According to HSE06, orthorhombic WO3 in Pbcn (under 6 GPa pressure) (remark: doubtful: two programs disagree under PBEsol) has a mean nearest-neighbour distance of 1.774 angstrom, a shortest W–X distance (X in the first shell) of 1.750 angstrom and a maximum first-shell W–neighbour separation r_max of 2.104 angstrom. According to r2SCAN, HfZr2N in C2 (+1% axial strain along [100] at fixed cross-section) has a mean nearest-neighbour distance of 2.256 angstrom, a shortest Hf–X distance (X in the first shell) of 2.239 angstrom and a maximum first-shell Hf–neighbour separation r_max of 2.249 angstrom. According to r2SCAN, Mg3TaN3 in Cmcm (+2% biaxial strain in the (100) plane, other dimensions held) has a mean nearest-neighbour distance of 2.030 angstrom, a shortest N–X distance (X in the first shell) of 1.923 angstrom and a maximum first-shell N–neighbour separation r_max of 2.588 angstrom. At the rev-vdW-DF2 level, TlHSe in Pm (on the lattice of CsHSe) shows a mean nearest-neighbour distance of 2.088 angstrom and an avg. NN distance at the Tl site (14 neighbors) of 3.756 angstrom. According to HSE06, K2GeBr4 in C2/m (using the K2SnBr4 cell parameters) has a mean nearest-neighbour distance of 3.008 angstrom and an avg. NN distance at the Ge site (6 neighbors) of 2.880 angstrom. At the HSE06 level, MgGeO3 in Cmcm (using the MgSiO3 cell parameters) shows a mean nearest-neighbour distance of 1.871 angstrom and an avg. NN distance at the Ge site (6 neighbors) of 1.848 angstrom. At the PBEsol level, ordered Sn0.25Ge0.75S2 in P-4 (using the SnGe3Se8 cell parameters) shows a mean nearest-neighbour distance of 2.263 angstrom and an avg. NN distance at the S site (2 neighbors) of 2.298 angstrom. According to PBEsol, Ba2PbSnSe3S in Pm (using the Ba2CaSnSe3S cell parameters) has a mean nearest-neighbour distance of 3.016 angstrom and an avg. NN distance at the Pb site (6 neighbors) of 3.050 angstrom. At the HSE06 level, CsMgBr3 in P63/mmc (on the lattice of CsMgI3) shows a mean nearest-neighbour distance of 3.025 angstrom and an avg. NN distance at the Br site (2 neighbors) of 2.733 angstrom. According to r²SCAN+rVV10, Ga3BiSeTe5 in Cm (using the BiSb3SeTe5 cell parameters) has a mean nearest-neighbour distance of 2.668 angstrom and an avg. NN distance at the Ga site (6 neighbors) of 2.995 angstrom. At the r2SCAN level, ordered Si0.5Ge0.125Sn0.375 in Cm (-3% axial strain along [100] at fixed cross-section) shows a mean nearest-neighbour distance of 2.458 angstrom, a shortest Sn–X distance (X in the first shell) of 2.543 angstrom and a maximum first-shell Sn–neighbour separation r_max of 2.711 angstrom. At the r2SCAN level, CaInGe in C2/m (using the SrInGe cell parameters) shows a mean nearest-neighbour distance of 2.949 angstrom and an avg. NN distance at the Ca site (12 neighbors) of 3.510 angstrom. According to r2SCAN, ZrTe2 in Fd-3m (on the lattice of TiTe2) has a mean nearest-neighbour distance of 2.863 angstrom and an avg. NN distance at the Zr site (6 neighbors) of 2.863 angstrom. At the r2SCAN level, ordered Fe3Sn0.5Ge0.5 in P4/mmm (using the Fe6AlGe cell parameters) shows a mean nearest-neighbour distance of 2.540 angstrom and an avg. NN distance at the Sn site (12 neighbors) of 2.618 angstrom. At the r2SCAN level, CsLuO2 in P63/mmc (using the RbLuO2 cell parameters) shows a mean nearest-neighbour distance of 2.416 angstrom and an avg. NN distance at the Cs site (6 neighbors) of 2.920 angstrom. At the HSE06 level, ordered In0.25Al0.75P0.25Sb0.75 in R3m (-3% axial strain along [11-20] at fixed cross-section) shows a mean nearest-neighbour distance of 2.548 angstrom, a shortest P–X distance (X in the first shell) of 2.354 angstrom and a maximum first-shell P–neighbour separation r_max of 2.597 angstrom. At the r2SCAN level, HfZrRuZn in I4/mmm (using the HfNbRuZn cell parameters) shows a mean nearest-neighbour distance of 2.771 angstrom and an avg. NN distance at the Zr site (14 neighbors) of 2.971 angstrom. At the r2SCAN level, ordered In0.2Ga0.8As0.4P0.6 in R3m (using the InAl4As2P3 cell parameters) shows a mean nearest-neighbour distance of 2.409 angstrom and an avg. NN distance at the Ga site (4 neighbors) of 2.427 angstrom. According to r2SCAN, ordered Hf0.25Zr0.75C in Cm (using the HfZr3B4 cell parameters) has a mean nearest-neighbour distance of 2.151 angstrom and an avg. NN distance at the C site (2 neighbors) of 2.277 angstrom. At the r2SCAN level, LaCaSi4 in P-3m1 (using the SrCaSi4 cell parameters) shows a mean nearest-neighbour distance of 2.629 angstrom and an avg. NN distance at the La site (6 neighbors) of 3.147 angstrom. At the r2SCAN level, Sr2ScNbO6 in C2/m (+3.6% [001]/[010] shear strain) shows a mean nearest-neighbour distance of 2.114 angstrom, a shortest O–X distance (X in the first shell) of 1.976 angstrom and a maximum first-shell O–neighbour separation r_max of 2.113 angstrom. According to r2SCAN, Ag2GeTe2Se in Cmc21 (on the lattice of Ag2GeTe2S) has a mean nearest-neighbour distance of 2.524 angstrom and an avg. NN distance at the Se site (4 neighbors) of 2.537 angstrom. At the r2SCAN level, PdPt2Al3 in P4/mmm (on the lattice of PdNi2Al3) shows a mean nearest-neighbour distance of 2.533 angstrom and an avg. NN distance at the Pt site (8 neighbors) of 2.544 angstrom. According to r2SCAN, alpha′-Ga2S3 in Cc ((001) biaxial strain, ε∥ = +2.4%, ε⊥ = 0) (remark: doubtful: two programs disagree under PBEsol) has a mean nearest-neighbour distance of 2.255 angstrom and a shortest Ga–X distance (X in the first shell) of 2.211 angstrom.